Computed values

We ran r²SCAN ΔSCF on r²SCAN+rVV10 geometries on an F atom (bonded to 2 Hf of the surface) of reacted ClF3 (split into ClF2 (on Hf) and F (on Hf)) on non-crystalline HfO2 carrying 6.7 fluorine atoms per nm² of surface (coverage = 0.84/nm2) (remark: not checked against measurements; one small patch, and a learned potential made the glass; the surface is metastable, as it has a lower form; other products may be lower) and found that its core-level F 1s binding-energy shift relative to F bonded to Cl in gaseous ClF3, a mean over 3 such atoms is -3.17 eV, its initial-state part of the F 1s BE shift, referenced to F bonded to Cl in gaseous ClF3, mean over 3 such atoms is -1.86 eV and its screening-induced part of the F 1s core-level shift relative to the average of 3 F atoms bonded to Cl in free ClF3 molecules is -1.31 eV.
When a substitutional calcium impurity at the gallium site paired with a substitutional fluorine impurity at the nitrogen site (CaGa–FN) in GaN (gallium nitride) (charge +1, atom: F with 3 Ga at 2.13 to 2.23 Å and 1 Ca at 2.22 Å, part of the defect) is calculated with r²SCAN ΔSCF (remark: such values missed their lab check, which had only other elements), the F 1s core-level shift with respect to F_N in the +2 charge state is -0.15 eV, the F 1s BE shift due to initial-state effects, relative to the F-on-N defect at q = +2 is -0.43 eV and the core-hole screening contribution to the F 1s binding-energy shift with respect to substitutional F_N with charge +2 is 0.28 eV.
We ran r²SCAN ΔSCF on r²SCAN+rVV10 geometries on an F atom (bonded to Si; one of 2 alike) of intact adsorbed SiF2 on Ru(0001), with a full layer of H in fcc hollows (coverage 0.99 per nm²) (remark: not checked against measurements; a bond of the surface opens) and found that its F 1s BE shift (after adding the work function of the surface without adsorbates, reference: F attached to Si in SiF2 vapor) is -2.66 eV, its F 1s BE shift, initial-state part (adsorbate-free surface WF added, reference: F bonded to Si in gas-phase SiF2) is -0.32 eV and its F 1s BE shift due to final-state effects, referenced to F bound to Si in SiF2 vapor (WF of the adsorbate-free surface added to the BE) is -2.34 eV.
We ran PBEsol ΔSCF on r²SCAN+rVV10 geometries on an F atom (bonded to 3 La of the surface; F-surface La 2.45 to 2.60 Å; one of 2 alike) of reacted NF3 (split into NO (with O from the slab, on La and O) and 3 × F (on La)) on La2O3(0001) (hexagonal phase, clean surface) (coverage = 0.83/nm2) (remark: not checked against measurements; other products may be lower; a little less sure, as it converged slowly) and found that its F 1s XPS chemical shift referenced to the F atom bonded to N in the free NF3 molecule is -6.63 eV.
When a substitutional scandium impurity at the silicon site paired with a fluorine interstitial defect (Sc_Si–F_i) in 4H-SiC (4H polytype, charge -2, on the Si site with 4 C at 1.88 to 1.89 Å, atom: F with 3 Si at 1.90 to 2.06 Å, 1 Sc at 2.21 Å and 6 C at 2.25 to 2.42 Å, part of the defect) is calculated with PBEsol ΔSCF on r²SCAN geometries (remark: such values missed their lab check, which had only other elements), the F 1s core-level shift with respect to F_C in the +1 charge state is -3.03 eV.
When an F atom (bonded to W; one of 6 alike) of intact adsorbed WF6 on hydroxylated MgO(111) (13.1 bridging OH/nm²) (coverage = 1.09/nm2) is calculated with HSE06 ΔSCF on r²SCAN+rVV10 geometries (remark: not checked against measurements; at best metastable, as a reacted form is lower; a bond of the surface opens; less sure, as electrons probably drifted into a level that the hole pulls down), the F 1s XPS chemical shift referenced to the F atom bonded to W in the free WF6 molecule is -6.23 eV.
When an F atom (in C4F4; bonded to C, and to Mo of the surface; one of 2 alike) of reacted hexafluorobutadiene (split into C4F4 (on Mo) and 2 × F (on Mo)) on bare Mo(110) (coverage 0.89 per nm²) is calculated with r²SCAN ΔSCF on r²SCAN+rVV10 geometries (remark: not checked against measurements; other products may be lower), the ΔEB(F 1s) + Φ(adsorbate-free surface), relative to gaseous C4F6 F bonded to C at 1.31 Å is -4.90 eV, the initial-state part of the F 1s shift (relative to F bonded to C in gaseous C4F6, F-C 1.31 Å, after adding the adsorbate-free surface's work function) is -1.23 eV and the final-state (screening) part of the F 1s shift (relative to F bonded to C in gaseous C4F6, F-C 1.31 Å, after adding the adsorbate-free surface's work function) is -3.67 eV.
We ran r²SCAN ΔSCF on r²SCAN+rVV10 geometries on an F atom (in ClF; bonded to Cl) of reacted ClF3 (split into ClF2 (on O and Zn) and F (on Zn)) on fluorinated wurtzite ZnO(10-10), with 11.9 F per nm² (coverage 0.75 per nm²) (remark: not checked against measurements; the surface is metastable, as it has a lower form; other products may be lower; less sure, as electrons probably drifted into a level that the hole pulls down) and found that its core-level F 1s binding-energy shift relative to F bonded to Cl in gaseous ClF3, a mean over 3 such atoms is -0.39 eV and its screening-induced part of the F 1s core-level shift relative to the average of 3 F atoms bonded to Cl in free ClF3 molecules is -2.30 eV.
When an F atom (in F5Mo; bonded to Mo; one of 2 alike) of reacted MoF6 (split into F5MoO (with O from the slab, on In) and F (on In)) on C-type (bixbyite) In2O3(111) without adsorbates (coverage = 0.56/nm2) is calculated with r²SCAN ΔSCF on r²SCAN+rVV10 geometries (remark: not checked against measurements; other products may be lower; less sure, as electrons probably drifted into a level that the hole pulls down), the F 1s XPS chemical shift referenced to the F atom bonded to Mo in the free MoF6 molecule is -1.97 eV and the F 1s BE shift due to final-state effects, referenced to F bound to Mo in MoF6 vapor is -1.30 eV.
We ran PBEsol ΔSCF on r²SCAN+rVV10 geometries on an F atom (in F5Mo; bonded to Mo; F-Mo 1.82 Å) of reacted MoF6 (split into F5Mo (on O and W) and F (on W)) on 0.5 ML O(3-fold hollow)/W(110)-(2×1) (coverage = 0.88/nm2) (remark: not checked against measurements; other products may be lower) and found that its F 1s BE shift (after adding the work function of the surface without adsorbates, reference: F attached to Mo in MoF6 vapor) is -3.45 eV.
When an F atom (bonded to Hf, and to Ti of the surface; one of 3 alike) of intact adsorbed HfF4 on hydroxylated anatase TiO2 (001) facet with 4.7 singly coordinated OH groups per nm² (coverage = 0.78/nm2) is calculated with HSE06 ΔSCF on r²SCAN+rVV10 geometries (remark: not checked against measurements; the real surface's full reconstruction is left out), the F 1s XPS chemical shift referenced to the F atom bonded to Hf in the free HfF4 molecule is -2.17 eV.
We ran r²SCAN ΔSCF on r²SCAN+rVV10 geometries on an F atom (bonded to Ta; F-Ta 1.84 Å) of intact adsorbed TaF5 on Si(100)-(2×1) with two H atoms per dimer, one at each end (coverage = 0.85/nm2) (remark: not checked against measurements) and found that its core-level F 1s binding-energy shift relative to F bonded to Ta in gaseous TaF5, a mean over 5 such atoms is -1.63 eV, its initial-state part of the F 1s BE shift, referenced to F bonded to Ta in gaseous TaF5, mean over 5 such atoms is 0.06 eV and its screening-induced part of the F 1s core-level shift relative to the average of 5 F atoms bonded to Ta in free TaF5 molecules is -1.69 eV.